Calculated properties

Compound  Symmetry  Method  Calculated bandgap [eV]
H1 Se1 Tl1  #107  HSEsol  1.94
Mg1 O6 Sc2 Zn2  #160  HISS  5.06
Y6O  P-31m  MVS  0.00
InGa2Al2N5  Cm  DFT (r2SCAN)  2.04